monoclinic LiMnFeO$_{3}$ (#8) / r2SCAN+U / largest site-resolved magnetic moment 3.93 μ_B / μ_0M_s 0.00 T / lowest energy among non-FM spin configurations, referenced to FM -215.6 meV per magnetic atom
trigonal Ta$_{2}$VMnFe$_{2}$Sb$_{3}$ (#156) / DFT (r2SCAN) (remark: the magnetic order is undecided) / largest site-resolved magnetic moment 2.67 μ_B / μ_0M_s 0.07 T / spin polarization ratio at the Fermi energy (absolute value) 100 %
tetragonal Mg$_{2}$HfMoCo$_{4}$ (#123) / DFT (r2SCAN) / magnetic moment 0.00 Bohr magnetons per atom
orthorhombic Zn$_{3}$InSi (#38) / DFT (r2SCAN) / magnetic moment 0.00 Bohr magnetons per atom
tetragonal BaCdPF(102) slab (#129) / DFT (r2SCAN) / surface energy 0.52 J/m^2
Zr2Te3F2 (P-1), no spin / r2SCAN+rVV10 / enthalpy of formation -2.08 eV per atom
rhombohedral LaNi$_{8}$ (#166), double counting: fixed, bands: r2scan, kelvin: 600 / r2SCAN+DMFT at 600 K with a fixed double counting, paramagnetic / band gap of the paramagnetic state from DMFT 0.0 eV / largest long-lived local moment along one axis in paramagnetic DMFT 0.70 μ_B / largest equal-time local moment along one axis in DMFT 1.05 μ_B
La2ScSi (I4/mmm) / DFT (r2SCAN) (remark: the magnetic order is undecided) / largest site-resolved magnetic moment 0.23 μ_B / μ_0M_s 0.06 T / spin polarization ratio at the Fermi energy (absolute value) 20 % / lowest energy among non-FM spin configurations, referenced to FM 2 meV per magnetic atom
trigonal Sc$_{2}$In$_{2}$N$_{3}$ (#164), no spin / DFT (r2SCAN) / density 6.19 g/cm³ / E$_{coh}$ 5.07 eV per atom / D(E$_{F}$) 0.033 per eV per atom
trigonal MnCoGa(10-12) slab (#164) / DFT (r2SCAN) / surface energy 1.68 J/m^2
rhombohedral Mg$_{7}$B (#166) / DFT (r2SCAN) / cell volume per atom 20.0 Å³/atom
triclinic IrWSe$_{5}$ (#1), no spin / r2SCAN+rVV10 / density 8.38 g/cm³ / E$_{coh}$ 4.62 eV per atom / D(E$_{F}$) 0.181 per eV per atom
Sc2ZrO5 (P-1), no spin / DFT (r2SCAN) / enthalpy of formation -3.78 eV per atom
La4Mn3ZnSi4B12 (C222) / DFT (r2SCAN) / density 5.22 g/cm³ / E$_{coh}$ 5.59 eV per atom / D(E$_{F}$) 0.25 per eV per atom
TiMoBe4 (P63/mmc) / DFT (r2SCAN) / density 4.68 g/cm³ / energy relative to competing phases 30 meV/atom / E$_{coh}$ 4.51 eV per atom / D(E$_{F}$) 0.38 per eV per atom
Pt2GaB2 (Cmmm) / DFT (r2SCAN) / magnetic moment 0.00 Bohr magnetons per atom
orthorhombic BiSbCl$_{8}$(001) slab (#62) / r2SCAN+rVV10 / surface energy 0.10 J/m^2
orthorhombic NaYbSiO$_{4}$ (#62) / hybrid DFT (HSE06) / theoretical bandgap energy 4.88 eV
GeSiS4 (I-4) / G0W0 with the Bethe-Salpeter equation (from r2SCAN) (remark: estimated for the indirect exciton, with the direct one at 3.86 eV) / theoretical optical band gap (G0W0-BSE) 3.64 eV
triclinic AuScO (#2) / DFT (r2SCAN) / density 9.65 g/cm³ / energy relative to competing phases 108 meV/atom / E$_{coh}$ 5.77 eV per atom / D(E$_{F}$) 0.18 per eV per atom
monoclinic CoNi$_{3}$Ge$_{2}$ (#11) / DFT (r2SCAN) / largest site-resolved magnetic moment 0.69 μ_B / μ_0M_s 0.00 T / spin polarization ratio at the Fermi energy (absolute value) 0.00 % / lowest energy among non-FM spin configurations, referenced to FM -10 meV per magnetic atom
hexagonal Ti$_{2}$MoFe$_{6}$ (#189) / DFT (r2SCAN) / shear modulus 92 GPa / Young's modulus of elasticity 232 GPa
monoclinic Mg$_{2}$Al$_{4}$ZrSiN$_{8}$ (#6) / DFT (r2SCAN) / cell volume per atom 11.3 Å³/atom
cubic Al$_{3}$MoO$_{6}$ (#206) / r2SCAN+U / density 4.66 g/cm³ / energy relative to competing phases 81 meV/atom